Simulation summary

At the PBE0-D3(BJ) level, gaseous [YMe3]2 shows a molecular dipole of 0.02 D, a HOMO energy, E_HOMO of -6.30 eV, a calculated H-L gap of 5.21 eV, a zero-point vibrational energy of 534.5 kJ/mol, a standard molar entropy at 298 K of 596 J/(mol K) and a harmonic wavenumber of the strongest infrared band of 422 cm-1.
At the DFT (r2SCAN) level, InP:Te (F-43m, [Te] = 1.2×10²¹ cm⁻³, 6.25% of the P sublattice) (periodically arranged neutral impurities, cell dimensions from r2SCAN+rVV10 for the undoped crystal, no spin-orbit interaction) (remark: the same calculation in HSE06 missed its lab check) shows a Moss–Burstein shift from rigid-band filling of the pure host to the same electron concentration of 1.125 eV, an optical mass m_opt of the unperturbed host bands filled to the same electron concentration of 0.301 m_0 and a bare plasma energy for the same number of electrons in the rigid bands of the undoped host of 2.37 eV.
At the PBEsol on r2SCAN geometries level, dissolved Fe in Cu [Fm-3m] (remark: the same calculation in r2SCAN missed its lab check on differences between solutes) shows an equilibrium activation energy for diffusion by the vacancy mechanism, relative to its most stable site of 2.10 eV.
According to DFT (r2SCAN), the (32-51) twin grain boundary in WC-structure TaN (remark: not checked against measurements) has a work of separation from the relaxed surface energies of the pristine crystal of 3.76 J m-2 and a work of separation of the perfect crystal along the grain boundary planes of 6.73 J m-2.
According to PBE0-D3(BJ), the gas-phase reaction PF3 + NH3 → PF2(NH2) + HF (remark: not checked against measurements; the barrier from the reactants' complex may be much higher) has a ΔH‡ (298 K), one step, relative to separated reactants of 97.5 kJ/mol and an entropy of the transition state relative to the separated reactants at 298 K and 1 bar, single step of -144 J/(mol K).
At the DFT (PBEsol) level, S on N's site in β-Si3N4 [P63/m] (2c (on the threefold axis) N site, charge +1) (remark: its small supercell probably lowers the symmetry) shows a minimum principal value of the onsite force-constant tensor Φii of the sulfur atom of 5.5 eV/Å², an on-site force constant of S along the intermediate principal axis of 28.1 eV/Å² and a S self-force constant along the stiffest principal axis of 28.1 eV/Å².
At the DFT (r2SCAN) level, the Va_O–Al_Ti complex in anatase (titanium(IV) oxide) (ground-state structure at each charge state q) (remark: not checked against measurements) shows a relaxation volume (charge state +1, electron reservoir at the VBM) of 3.6 Å3, a trace of the relaxation volume tensor for q = +1, EF at the CBM of 3.0 Å3, a dΔE_f/dε for (001) in-plane biaxial strain (positive in tension), q = +1, εF = 0 at the VBM of 15 meV/%, a dE_f/dε for uniaxial stress ∥ [100] (ε > 0 in tension, q = +1, EF = E_VBM, min. over orientations) of -59 meV/% and a max. dE_f/dε over orientations (uniaxial stress ∥ [100], tensile ε > 0, q = +1, EF = E_VBM) of 72 meV/%.
At the transition-state theory on r2SCAN+rVV10 level, the reaction O-H* + HfCp2Cl2 → O-Hf(C5H5)Cl2* + CpH (HfCp2Cl2 = dichlorobis(cyclopentadienyl)hafnium) on SiOCH model surface of methylated a-SiO2 (2.8 Si-CH3/nm², 1.4 OH/nm²) (supercell area 1.45 nm², p_gas = 10 Pa) (remark: this method missed its lab check on sticking probabilities; a lower path may exist; one patch of a glass that a learned potential made; the slab may have a lower form; with estimated vibrations) shows a log₁₀ of the Arrhenius prefactor for the surface reaction starting from the adsorbed state, in s⁻¹, at 250 °C of 11.7 and a log10 of the forward rate constant from the adsorbed state (s⁻¹) at 250 °C of 0.8.
According to DFT (PBEsol), a (100) superlattice of rutile TiO2 and ZrO2 (1 and 1 cation planes in turn, stress-free, space group Cmc21, the ideal rutile cell's axes) (remark: not checked against measurements; the cell is polar, so this may be a frozen ferroelectric's response; undoped rutile TiO2 comes out much too soft) has an ionic polarisation using formal charges of 23.5 μC/cm².
At the PBE0-D3(BJ)//ωB97X-D3(BJ) level, the gas-phase dissociative ionization e⁻ + TaCl3(OEt) → TaCl3 + OEt⁺ (rearranged) + 2 e⁻ (remark: not checked against measurements; a ground state's spin is unsure) shows a thermodynamic energy threshold E_thr at 0 K of 10.85 eV.
According to rev-vdW-DF2//r2SCAN+rVV10, (2,4-dimethylpentadienyl)(ethylcyclopentadienyl)ruthenium adsorbed on amorphous Si2N2O with 1.7 NH2, 3.4 OH and 3.4 NH per nm² (coverage 0.85 per nm², intact) (remark: not checked against measurements; one small patch, and a learned potential made the glass; the surface is metastable, as it has a lower form) has an adsorption energy, defined as E(adsorbate/surface) − E(surface) − E(free adsorbate) of -0.84 eV.
According to rev-vdW-DF2, BuSH adsorbed on bare Ru(0001) (coverage 0.99 per nm², reacted: split into C4H9S (on Ru) and H (on Ru), 1 S-H bond opened) (remark: the same calculation in r2SCAN+rVV10 missed its lab check; other products may be lower) has an adsorption energy of the reacted state relative to the gas-phase molecule (negative if exothermic) of -3.22 eV.
According to DFT (PBEsol), W-site Ni impurity at the edge dislocation (b = 1/2⟨111⟩) in cubic W (wolfram) [Im-3m] (Burgers vector b = 1/2⟨111⟩, ξ = ⟨112⟩, glide on (110), linear defect density of 1 per 7.7 Å) has a Ni nearest-neighbour distance at the dislocation core of 2.43 Å, a Loewdin partial charge of the nickel atom at the dislocation core of 0.46 e, a distance from the dislocation core center to the most stable site of 1.0 Å and an excess Voronoi volume of the lowest-energy site, evaluated in the undecorated dislocation core of -2.8 %.
According to HSE06 on r2SCAN geometries, an O atom (bonded to 1 In and 2 Ga; to 1 In and 3 Ga without the defect; 1.86 Å from the defect) at an O vacancy holding one H (charge +1; as H on metal; the missing O was bonded to 2 Ga and 1 Zn; nearest metals Zn at 2.2 Å, Ga at 2.2 Å, Ga at 2.4 Å, Zn at 2.8 Å and Ga at 3.2 Å) in amorphous InGaZnO4 (remark: such values missed their lab check; a learned potential made the glass) has a ¹⁷O quadrupole coupling C_Q (eQV_zz/h) of -4.81 MHz.
At the DFT (PBEsol) level, cubic GaAs (gallium monoarsenide) [F-43m] (under hydrostatic tension) shows a σ_hyd (tensile, mean linear strain 12%) of 10.4 GPa, a σ_hyd (tensile, mean linear strain 14%) of 10.6 GPa, a σ_hyd (tensile, mean linear strain 16%) of 10.6 GPa and a σ_hyd (tensile, mean linear strain 18%) of 10.4 GPa.
At the ωB97M-V//r2SCAN+rVV10 level, aniline adsorbed on H-terminated Si(110) (one H per top-layer Si atom) (1.25 nm² periodic slab model) (remark: not checked against measurements) shows an adsorption energy of the intact molecule, negative when bound of -0.58 eV.
At the LAK + Boltzmann transport with a constant mean free path level, hexagonal PtBaSb [P-6m2] (crystal structure from r2SCAN) (remark: the same calculation in r2SCAN missed its lab check; without dispersion, so weakly bound layers or chains may lie too far apart; so anisotropic that a polycrystal's value can lie far from the mean) shows a Hall carrier density at 295 K from the absolute value of the average Hall coefficient of 0.933 ×10²² cm⁻³ and a 295 K Hall mobility per nm of MFP of 3.67 cm² V⁻¹ s⁻¹.
According to ωB97M-V//ωB97X-D3(BJ), the gas-phase dissociation RhCp(C2Me2)(CO) → Rh(C2Me2)(CO) + Cp (C2Me2: 2-butyne) (remark: not checked against measurements) has a bond dissociation energy (BDE) at 0 K of 3.36 eV.
At the ωB97M-V without VV10//ωB97X-D3(BJ) level, gaseous In(SiH3) (name: (silyl)indium) shows a μ_tot of 1.85 D.
According to LAK on r2SCAN geometries, an H atom (of a hydroxyl; nearest O at 0.973 and 2.05 Å; its O has Ga at 1.86 Å (which has 4 O), In at 2.31 Å (6 O), Zn at 2.39 Å (5 O)) at interstitial H (charge +1; as a hydroxyl; nearest metals Ga at 2.4 Å, In at 2.5 Å, Zn at 2.8 Å, Ga at 2.9 Å and In at 3.4 Å) in amorphous In-Ga-Zn-O (In:Ga:Zn = 2:2:1) (remark: such values missed their lab check, which had only other elements; a learned potential made the glass) has a ²H quadrupole coupling constant C_Q of 0.274 MHz and a quadrupolar asymmetry parameter ηQ of 0.05.
At the transition-state theory with Eckart tunneling on PBE0-D3(BJ)//ωB97X-D3(BJ) level, the gas-phase reaction Si(CH3)2(N(CH3)2)2 + Si(OH)(NH2)3 → Si(CH3)2(N(CH3)2)(OSi(NH2)3) + HN(CH3)2 (second reactant: a molecular model of a silanol on nitride; surface modeled: silicon nitride) (remark: not checked against measurements; part of the path wasn't followed, so the barrier may be higher) shows a common logarithm of the high-pressure limiting rate coefficient in cm³ molecule⁻¹ s⁻¹ at 100 °C of -25.5, a common logarithm of the high-pressure limiting rate coefficient in cm³ molecule⁻¹ s⁻¹ at 200 °C of -23.8, a common logarithm of the high-pressure limiting rate coefficient in cm³ molecule⁻¹ s⁻¹ at 300 °C of -22.6 and a common logarithm of the high-pressure limiting rate coefficient in cm³ molecule⁻¹ s⁻¹ at 400 °C of -21.8.
At the rev-vdW-DF2 level, the reaction AlFI2* → AlI2* + F* on Al-terminated γ-TiAl(110) (remark: this method missed its lab check) shows an activation barrier relative to the adsorbed reactant of 0.52 eV and a transition-state energy relative to the gas-phase reactant of -1.84 eV.
According to HSE06 on r2SCAN geometries, an In atom (neighbours O at 2.08, 2.08, 2.11 and 2.14 Å; H at 1.97 Å; nearest metal In at 3.00 Å; 1.97 Å from the defect) at interstitial H (charge 0; as H on metal; nearest metals Zn at 1.9 Å, In at 2.0 Å, Ga at 2.6 Å, In at 2.9 Å and Zn at 3.0 Å) in amorphous In-Ga-Zn-O (In:Ga:Zn = 3:1:2) (remark: a learned potential made the glass; the structure isn't a minimum in HSE06; this form is never the stable one in HSE06) has a s-like net spin within the atom's PAW radius of -0.011 electrons, a spin-up minus spin-down p occupancy of the atom's PAW sphere of 0.004 electrons and a d contribution to the atomic spin moment inside the PAW sphere of 0.027 electrons.
According to RPBE + transition-state theory with r2SCAN vibrations, Al-Li divacancy in Al3Li [Pm-3m] (remark: the same calculation in r2SCAN missed its lab check on diffusion in compounds; its lowest form is 2 × Li vacancy plus Li on Al's site) has a log10 of the defect diffusion coefficient in cm²/s at 300 °C of -7.4.
At the DFT-LDA level, a van der Waals stack of 3 H-phase MoTe2 sheets in the order AbA, CaC, AbA (stacking order: bottom → top, anions: uppercase, doping: symmetric dual gate, carrier temperature: 300 K, geometry: fixed, step: top vacuum − bottom vacuum, each extrapolated to midway between the outermost atoms) (remark: the same calculation in r2SCAN+rVV10 missed its lab check) shows a Δφ (3×10¹³ electrons/cm²) of 0.0 mV.
According to DFT (r2SCAN), tetragonal LuNi2B2C (lutetium nickel borocarbide) [I4/mmm] (crystal structure from r2SCAN) has a Sharvin conductance per unit area through the (001) plane of 0.726 ×10¹⁵ S/m², a Sharvin conductance per unit area through the (100) plane of 0.736 ×10¹⁵ S/m², a Sharvin conductance per unit area through the (110) plane of 0.801 ×10¹⁵ S/m², a Sharvin conductance per unit area through the (101) plane of 0.751 ×10¹⁵ S/m² and a Sharvin conductance per unit area through the (111) plane of 0.795 ×10¹⁵ S/m².
At the rev-vdW-DF2 level, gaseous TaCl4F in the saturated vapor over solid Ta4Cl16F4 (crystalline molecular solid, I-4 symmetry, primitive-cell Z = 1) (remark: this method missed its lab check on differences between like compounds; melting and decomposition are ignored; this functional's sublimation energies depend on the pseudopotentials) shows a mole fraction in the saturated vapor at a total pressure of 1 Torr of 1.
According to LAK on r2SCAN geometries, an O atom (bonded to 3 Ga; 3.11 Å from the defect) at interstitial H (charge -1; as a hydroxyl; nearest metals Ga at 2.4 Å, Ga at 2.6 Å, Ga at 2.6 Å, Ga at 2.8 Å and Zn at 2.8 Å) in amorphous GaZnO_x (Ga/Zn = 5/1) (remark: such values missed their lab check; a learned potential made the glass; it may ionize in a larger cell; metals trap two of the electrons, and in HSE06 such forms are almost never as stable as charge +1; includes a lasting rearrangement of the glass) has a ¹⁷O quadrupole coupling C_Q (eQV_zz/h) of 5.04 MHz.
According to PBE0-D3(BJ)//ωB97X-D3(BJ), the polar dissociation of an isolated CF2ClI molecule to CFClI⁺ and F⁻ by electron impact (remark: not checked against measurements) has a thermodynamic energy threshold E_thr at 0 K of 9.36 eV.
According to DD-r2SCAN, the Ca_Al defect in alpha-aluminium oxide [R-3c] (ground-state structure at each charge state q) (remark: the supercell may bias an open shell's anisotropy; not checked against measurements) has a dΔE_f/dε for (001) in-plane biaxial strain (positive in tension), q = +1, εF = 0 at the VBM of -273 meV/%, a dE_f/dε for uniaxial stress ∥ [100] (ε > 0 in tension, q = +1, EF = E_VBM, min. over orientations) of -118 meV/% and a max. dE_f/dε over orientations (uniaxial stress ∥ [100], tensile ε > 0, q = +1, EF = E_VBM) of -58 meV/%.
According to ωB97M(2) with measured sublimation enthalpies, the reaction Ta((CH3)3CN)(N(CH3)2)3(g) → Ta(s) + CH3C(CH2)CH3(g) + 3 CH3NCH2(g) + 2 H2(g) + 1/2 N2(g) (remark: the same calculation in ωB97M-V missed its lab check) has a ΔH_rxn(298 K) of 5.37 eV.
At the DD-RSH-CAM level, the As_i defect in cubic yttrium(III) oxide [Ia-3] (remark: a lower state may be missing; the host's gap may be too wide; this method missed its lab check) shows a (3+/+) defect level above the top of the valence band of 4.12 eV, a (3+/+) defect level below the bottom of the conduction band of 2.96 eV, a (+/−) defect level above the top of the valence band of 4.42 eV, a (+/−) defect level below the bottom of the conduction band of 2.66 eV, a (−/3−) defect level above the top of the valence band of 5.09 eV and a (−/3−) defect level below the bottom of the conduction band of 1.99 eV.